Computed values

crystal, symmetry, case, functional, remark, result
HfYP2, -, "(11-20) thin film, slab thickness of about 8 Å, surface indexed in the ordered cell", DFT-PBEsol, -, density of states N(E) averaged over approximately EF ± 0.2 eV 0.418 states/eV per atom
CrCo3, P63/mmc, "(0001) surface, 7.8 Å film", DFT (LDA), doubtful, magnetization M 0.31 μB per atom
tetragonal Zn4Sc3La, "P4/mmm, tetragonal", "Ta_Sc (site 2 of 3), 1 out of 12", hybrid DFT (HSE06), doubtful: it includes the strain energy of another functional's geometry, substitution energy 2.08 eV
monoclinic Sb2SSeTe, "Cm, monoclinic", "2D slab, thickness 1 layer", DFT (LDA), doubtful, EA 5.02 eV
tetragonal AuCuCs2Cl6, "I4/mmm, tetragonal", -, DFT-PBEsol, -, lowest zone-center optical phonon frequency (negative if imaginary) 44.04 cm⁻¹
Cs2AgNbS4, Fddd, -, r2SCAN+D3(BJ)+SOC, doubtful: it includes the strain energy of another functional's geometry, formation energy per atom -1.28 eV/atom
AsPTe3, C2/m, -, PET-MAD-S 1.6+D3(BJ) (machine-learned potential), -, bulk modulus B0 36 GPa
trigonal PdLiKCl6, "P312, trigonal", "Br_Cl, 1 out of 36", PET-MAD-S 1.6 (machine-learned potential), -, substitution energy 0.27 eV